Calculated properties

amorphous SiO2 with 4.1 F per nm², etch step (*O)SiF3 + HCl(g) → *OH + SiClF3(g) (HCl breaking the last Si-O back bond; once the site has reacted with 1 HF), at the Si that starts bonded to F at 1.56, F at 1.57, F at 1.57 and O at 1.61 Å, whose 1.61 Å bond breaks, 1.45 nm² cell / r2SCAN+rVV10 (remark: one patch of a glass that a learned potential made; one site of one small amorphous model; the surface is metastable, as it has a lower form) / ZPE correction to the activation energy from the adsorbed state: -0.01 eV / transition-state ZPVE relative to that of the separated reactants: 0.02 eV / ZPE correction to the reactant adsorption energy: 0.03 eV / ΔE_ZPE (separated reactants → separated products): 0.10 eV
Si(111), with one H on each top Si atom, etch step (*Si)3SiCl + Cl2(g) → (*Si)2SiCl2 + *SiCl (Cl2 breaking the Si-Si back bond), 1.15 nm² cell / r2SCAN+rVV10 / zero-point correction to the activation barrier from the adsorbed state: -0.01 eV / difference in zero-point vibrational energy between the transition state and the separated reactants: 0.00 eV / zero-point correction to the adsorption energy before reaction: 0.01 eV